revPBE run on VWC [Pmn21], -1.6% uniaxial strain along [100] finished: density of states within about 0.2 eV of the Fermi level = 0.537 states/eV per atom
PBEsol run on ZrAs [F-43m] finished: density of states within about 0.2 eV of the Fermi level = 0.686 states/eV per atom, mean Fermi velocity = 4.374 10⁵ m/s, energy relative to the P63/mmc structure = 820.8 meV/atom
PBE+D3(BJ) run on hexagonal ScNbSe₄ [P6̄m2, No. 187] finished: density of states within about 0.2 eV of the Fermi level = 1.026 states/eV per atom
PBEsol run on rhombohedral FeCo₃GeSi₃ [R3, No. 146] finished: density of states within about 0.2 eV of the Fermi level = 0.641 states/eV per atom, spin polarisation near the Fermi level = -49.40 %, largest spin moment on one atom = 0.394 μB
PBE run on 1T-PdSe2 [P-3m1], at 3 GPa finished: density of states within about 0.2 eV of the Fermi level = 0.417 states/eV per atom, mean Fermi velocity = 5.899 10⁵ m/s
LAK run on cubic AgCuCoSn [F4̄3m, No. 216] finished: density of states within about 0.2 eV of the Fermi level = 0.276 states/eV per atom, mean Fermi velocity = 8.519 10⁵ m/s, spin polarisation near the Fermi level = -16.52 %, largest spin moment on one atom = 1.775 μB
LAK run on cubic MnZn₃ [Pm3̄m, No. 221] (remark: not the ground state) finished: density of states within about 0.2 eV of the Fermi level = 0.446 states/eV per atom, mean Fermi velocity = 7.489 10⁵ m/s, spin polarisation near the Fermi level = -42.91 %, largest spin moment on one atom = 3.816 μB [lab value: MnZn3 (α): ordered moment = 2.5 μB (for Mn, neutron diffraction)]
PBE run on Ta4VCN4 [Cm], +1.5% uniaxial strain along [001] finished: density of states within about 0.2 eV of the Fermi level = 0.399 states/eV per atom, energy relative to the unstrained cell = 3.194 meV/atom, uniaxial stress, positive in tension = 6.844 GPa
BLYP run on PbSrRu2O6 [Fm-3m], on the lattice of BaSrRu2O6 finished: density of states within about 0.2 eV of the Fermi level = 0.473 states/eV per atom, spin polarisation near the Fermi level = 7.56 %, largest spin moment on one atom = 1.131 μB
LDA run on β-NiZn [Pm-3m], on the lattice of NiMn finished: density of states within about 0.2 eV of the Fermi level = 0.564 states/eV per atom, mean Fermi velocity = 4.729 10⁵ m/s, largest spin moment on one atom = 0.000 μB
PBEsol run on Pd3PtAl3Ge [R3], +0.8% biaxial strain in the (0001) plane finished: density of states within about 0.2 eV of the Fermi level = 0.233 states/eV per atom, energy relative to the unstrained cell = 1.499 meV/atom, mean in-plane stress, positive in tension = 2.078 GPa
LDA run on CuO, isolated sheet finished: density of states within about 0.2 eV of the Fermi level = 0.648 states/eV per atom
PBEsol run on cubic InAlO₃ [Pm3̄m, No. 221], under an applied pressure of 4 GPa finished: density of states within about 0.2 eV of the Fermi level = 0.247 states/eV per atom
PBEsol+U run on cubic GdPtHgMg [F4̄3m, No. 216], under an applied pressure of 3 GPa finished: density of states within about 0.2 eV of the Fermi level = 0.564 states/eV per atom, spin polarisation near the Fermi level = 0.41 %, largest spin moment on one atom = 6.926 μB
LDA run on Se [Pbam] finished: density of states within about 0.2 eV of the Fermi level = 0.492 states/eV per atom
PBEsol run on Au3In4Sn2 [P-3m1], +1.5% uniaxial strain along [0001] finished: density of states within about 0.2 eV of the Fermi level = 0.360 states/eV per atom, energy relative to the unstrained cell = 1.008 meV/atom, uniaxial stress, positive in tension = 0.995 GPa
PBEsol run on BiVO4 [P2/m] (remark: doubtful) finished: density of states within about 0.2 eV of the Fermi level = 0.128 states/eV per atom
MS2 run on cubic SbO₂ [Fm3̄m, No. 225] finished: density of states within about 0.2 eV of the Fermi level = 0.463 states/eV per atom, mean Fermi velocity = 3.909 10⁵ m/s
PBE run on ReSSe, isolated sheet finished: density of states within about 0.2 eV of the Fermi level = 0.270 states/eV per atom
PBE run on Ti3Al5 [Pmmm] finished: density of states within about 0.2 eV of the Fermi level = 0.592 states/eV per atom
rSCAN run on orthorhombic HfV₂O₆ [C222, No. 21], ferromagnetically ordered finished: density of states within about 0.2 eV of the Fermi level = 0.187 states/eV per atom, spin polarisation near the Fermi level = 100 %, largest spin moment on one atom = 0.992 μB
PW91 run on orthorhombic Au₆SnGe [Pmm2, No. 25], biaxial ε∥ = -2.4%, (001) plane finished: density of states within about 0.2 eV of the Fermi level = 0.297 states/eV per atom
PBEsol run on hexagonal Ni₄AlAs₃ [P6̄m2, No. 187], uniaxially strained by -0.5% along [0001] finished: density of states within about 0.2 eV of the Fermi level = 0.544 states/eV per atom, energy relative to the unstrained cell = 0.203 meV/atom, uniaxial stress, positive in tension = -0.854 GPa
PW91 run on TiS [Fm-3m] finished: density of states within about 0.2 eV of the Fermi level = 1.047 states/eV per atom, mean Fermi velocity = 5.242 10⁵ m/s
PBE+D3(BJ) run on monoclinic AlTaSe₄ [P2/m, No. 10], in the GaTaSe₄ lattice finished: density of states within about 0.2 eV of the Fermi level = 0.234 states/eV per atom
r²SCAN run on orthorhombic TiZr₂HfSi₄ [Pmm2, No. 25] finished: density of states within about 0.2 eV of the Fermi level = 0.402 states/eV per atom
PBEsol run on LiIn3 [Pm-3m] (remark: doubtful) finished: density of states within about 0.2 eV of the Fermi level = 0.450 states/eV per atom, mean Fermi velocity = 10.59 10⁵ m/s
PBEsol run on tetragonal CaFeCoP₂ [I4̄m2, No. 119] finished: density of states within about 0.2 eV of the Fermi level = 0.560 states/eV per atom
PBE run on rhombohedral InGaNSb [R3m, No. 160], biaxial ε∥ = +2.4%, (101̄0) plane finished: density of states within about 0.2 eV of the Fermi level = 0.259 states/eV per atom, mean in-plane stress, positive in tension = 2.003 GPa
PBEsol run on trigonal SnSi₇ [P3m1, No. 156] finished: density of states within about 0.2 eV of the Fermi level = 0.102 states/eV per atom
PBEsol run on rhombohedral TiNbCN [R3m, No. 160] finished: density of states within about 0.2 eV of the Fermi level = 0.348 states/eV per atom, mean Fermi velocity = 6.282 10⁵ m/s
PBE run on TaW3 [Cmmm] finished: density of states within about 0.2 eV of the Fermi level = 0.374 states/eV per atom, mean Fermi velocity = 7.445 10⁵ m/s